r2SCAN ΔSCF gives an O atom (of a hydroxyl; neighbours Ga at 1.85 Å (which has 4 O), Ga at 1.87 Å (4 O); H at 1.053 Å; 1.05 Å from the defect) at interstitial H (charge +1; as a hydroxyl; nearest metals Ga at 2.2 Å, Ga at 2.4 Å, Ga at 2.6 Å, Ga at 3.1 Å and Zn at 3.3 Å) in amorphous gallium-zinc oxide (2:1 Ga:Zn) (remark: a learned potential made the glass; without the cell's charged background, about 0.2 eV higher per unit of positive charge) an O 1s XPS binding energy shift vs. the mean over O atoms in the defect-free film of 1.14 eV.
r2SCAN+rVV10 predicts that β-Si3N4(10-10) with 4.5 NH2 and 4.5 NH per nm², after adsorbing 4.5 HCl per nm² (cell area 1.32 nm²) has a Bader charge before modification (mean), lifted surface N bonded to 2 added H of -1.57 e and a final mean Bader charge on lifted surface N with 2 bonds to added H of -1.13 e.
r2SCAN+rVV10 predicts that adsorption of H2O2 on bare hexagonal La2O3(0001) (not dissociated, surface concentration 0.83E14 cm-2) (remark: at best metastable, as a reacted form is lower in r2SCAN+rVV10) has an Ead (negative values indicate attraction to the surface) of -1.02 eV.
HSE06-D3(BJ)//r2SCAN+rVV10 predicts that the reaction Ga* + 3 F* + 2 Ga(NMe2)3(g) → Ga vacancy + 3 GaF(NMe2)2(g) at a top Ga atom (originally bonded to 6 F) on GaF3 (01-12) facet at its site of sixfold coordination (cell area 2.01 nm²) (remark: r2SCAN+rVV10 missed its lab check on which materials etch) has an overall energy of reaction per atom etched of 3.42 eV.